Computed values

When CsCl-type RuSi (Pm-3m) is calculated with DFT-PBEsol, the a-axis length is 2.915 Å. Experiment gives it a = 2.9 Å (α, CsCl type).
We ran DFT-PBEsol on CrB-type BaPb and found that its ΔH_f is -0.64 eV per atom. When it is measured, the formation enthalpy is -150 kJ/mol.
When a freestanding sheet of rhombohedral bismuth(III) telluride (number of layers: 2) is calculated with DFT-r2SCAN, the calculated direct band gap is 0.866 eV. When bulk Bi2Te3 (R-3m) is measured, the smallest direct gap is 0.18 eV.
When the (1 1 0) surface plane of B1 table salt (9.9 Å thin film) is calculated with HSEsol, the ionization potential is 7.21 eV. As measured, NaCl (Fm-3m) has an ionisation energy of 9 eV.
We ran r²SCAN+rVV10 on Al3BAs4 (P-43m) and found that its calculated band gap is 0.79 eV.
We ran r²SCAN+D3(BJ) on a sheet of TaMoSe4 (Cm) (1 layer) and found that its cleaving energy is 0.48 J m-2.
When a freestanding sheet of zirconium titanium telluride (ZrTiTe4) (P2/m) (1 monolayer) is calculated with DFT (LDA) (remark: doubtful: it includes the strain energy of another functional's geometry), the ΔH_f is -0.70 eV per atom.
We ran PBEsol+D3(BJ) on beta-gallium(II) sulfide (P6_3/mmc) and found that its calculated width of the largest electronic gap close to E_F is 1.277 eV and its calculated occupied-unoccupied gap is 1.277 eV. When GaS (P63/mmc) is measured, the band gap is 2.5 eV.